First-principles data

Ti3Co2NiSi2Ge [Pm]
functional: vdW-DF-cx
electronic density of states near the Fermi level (within about 0.4 eV): 0.787 states/eV per atom

MoSi7C8 [R3m], N substituting for C (site 1 of 8), 12.5% N
functional: GFN1-xTB (tight binding)
electronic density of states near the Fermi level (within about 0.4 eV): 0.199 states/eV per atom

RuWO5 [Amm2], N substituting for O (next to 2 W), 5% N
functional: PBEsol
electronic density of states near the Fermi level (within about 0.4 eV): 0.283 states/eV per atom

GaAlNAs [P3m1], neutral As-on-Ga antisite defect (4-fold site), cell size N_atoms = 32
functional: PBE
electronic density of states near the Fermi level (within about 0.4 eV): 0.070 states/eV per atom

Ga2CO [Cm]
functional: PBE+D3(BJ)
electronic density of states near the Fermi level (within about 0.4 eV): 0.113 states/eV per atom

Fe6Co3PdNi2 [Cmmm], Ru on the Fe site (next to 4 Co, 4 Fe and 4 Ni), 16.7% Ru doping
functional: PBE
electronic density of states near the Fermi level (within about 0.4 eV): 1.100 states/eV per atom
electron spin polarization in an energy window around EF: -9.26 %
net μ_spin per cell: 17.54 μB
largest local spin magnetic moment μ_spin: 2.615 μB

alpha-Sr2CrO4 [I4/mmm]
functional: r2SCAN
electronic density of states near the Fermi level (within about 0.4 eV): 0.337 states/eV per atom
electron spin polarization in an energy window around EF: 99.98 %
largest local spin magnetic moment μ_spin: 1.643 μB

SrAg4SbBi [R3m], Cd substituting for Ag (next to 9 Ag, 1 Bi, 3 Sb and 1 Sr), 1 in 16
functional: LDA
electronic density of states near the Fermi level (within about 0.4 eV): 0.198 states/eV per atom

W2MoNbS8 [P-6m2]
functional: PBE
electronic density of states near the Fermi level (within about 0.4 eV): 0.188 states/eV per atom

PtNiSi2 [Pmn21], neutral Ni vacancy, 32-atom cell
functional: r2SCAN
electronic density of states near the Fermi level (within about 0.4 eV): 0.285 states/eV per atom

tungsten mononitride (WN) [P6_3/mmc], Sb on the W site (site 2 of 2), site fraction 1/16
functional: optB88-vdW
electronic density of states near the Fermi level (within about 0.4 eV): 0.362 states/eV per atom

Ag2Al5 [R-3m], neutral Al monovacancy (site 1 of 3), cell size N_atoms = 28
functional: SCAN
electronic density of states near the Fermi level (within about 0.4 eV): 0.317 states/eV per atom

YAgGe [P31m], Ga on the Ge site (next to 3 Ag and 6 Y), site fraction 1/9
functional: PBEsol
electronic density of states near the Fermi level (within about 0.4 eV): 0.247 states/eV per atom

NbWMo2S8 [P1]
functional: PBE+rVV10L
electronic density of states near the Fermi level (within about 0.4 eV): 0.239 states/eV per atom

Be2YN2Br [P-6m2], neutral N monovacancy, cell size N_atoms = 24
functional: r2SCAN
remark: doubtful
electronic density of states near the Fermi level (within about 0.4 eV): 0.223 states/eV per atom

NbTaTi2Si4 [Pmmm], Al on the Si site (site 2 of 2), site fraction 1/16
functional: PBEsol
electronic density of states near the Fermi level (within about 0.4 eV): 0.524 states/eV per atom

Ti4Al2CN [P-3m1], neutral Al monovacancy, cell size N_atoms = 32
functional: LDA
electronic density of states near the Fermi level (within about 0.4 eV): 0.554 states/eV per atom

CsCl-type ruthenium monoaluminide
functional: r2SCAN
electronic density of states near the Fermi level (within about 0.4 eV): 0.734 states/eV per atom

Sn2S3Te [P3m1], neutral Sn monovacancy (next to 6 S), cell size N_atoms = 24
functional: rev-vdW-DF2
remark: doubtful: the cell, or its vacuum, may be too small for this result
electronic density of states near the Fermi level (within about 0.4 eV): 0.318 states/eV per atom

LiIn3 [Pm-3m], Ga on the In site, site fraction 1/24
functional: r2SCAN
electronic density of states near the Fermi level (within about 0.4 eV): 0.336 states/eV per atom

NiCuO4 [Imma], Sn on the Ni site, site fraction 1/4
functional: PBEsol
remark: doubtful
electronic density of states near the Fermi level (within about 0.4 eV): 0.549 states/eV per atom

NiSiAs [F-43m], Sn on the Si site, site fraction 1/8
functional: PBEsol
electronic density of states near the Fermi level (within about 0.4 eV): 0.538 states/eV per atom

NaAlSi [P4/nmm], Ge on the Si site, site fraction 1/8
functional: LDA
electronic density of states near the Fermi level (within about 0.4 eV): 0.147 states/eV per atom

MgAl3B8 [Pmmm], neutral Mg-on-Al antisite (site 2 of 2), 48-atom cell
functional: r2SCAN
electronic density of states near the Fermi level (within about 0.4 eV): 0.079 states/eV per atom